DFT results

unsupported (001) nanosheet comprising 6 cationic layers of t-ZrO2 (P42/nmc), indexed on a 3.6 × 3.6 × 5.2 Å cell, with 2 HCl taken up on each face per 26 Å² cell; r²SCAN+rVV10 (remark: not checked against measurements); d_1,2 (cation layers numbered from the surface, mean of both surfaces) 2.569 Å; d_2,3 (cation layers numbered from the surface, mean of both surfaces) 2.603 Å; d_3,4 (cation layers numbered from the surface, mean of both surfaces) 2.603 Å
a free-standing (101) film of 6 cation layers cut from polar orthorhombic (Pca21) HfO2, polar axis c, bare; r²SCAN+rVV10 (remark: not checked against measurements; it may have no barrier to the lower form; only metastable); cation layer 1–2 spacing (numbering from the +P face) 1.807 Å; cation layer 2–3 spacing (numbering from the +P face) 1.742 Å; cation layer 3–4 spacing (numbering from the +P face) 1.749 Å; cation layer 4–5 spacing (numbering from the +P face) 1.975 Å; cation layer 5–6 spacing (numbering from the +P face) 1.593 Å
isolated slab with 8 metal-atom layers built from bulk ferroelectric Pca21 Hf0.5Zr0.5O2 in the (001) orientation, polar axis c, Hf and Zr in alternate planes, with 2 × (O replaced by 2 F) on each face per 26 Å² cell, faces named by its polarization as cut; r²SCAN+rVV10 (remark: not checked against measurements; the film left that phase as it relaxed, and what it became depends on the search); cation layer 1–2 spacing (numbering from the +P face) 2.820 Å; cation layer 2–3 spacing (numbering from the +P face) 2.324 Å; cation layer 3–4 spacing (numbering from the +P face) 2.830 Å; cation layer 4–5 spacing (numbering from the +P face) 2.316 Å; cation layer 5–6 spacing (numbering from the +P face) 2.830 Å; cation layer 6–7 spacing (numbering from the +P face) 2.324 Å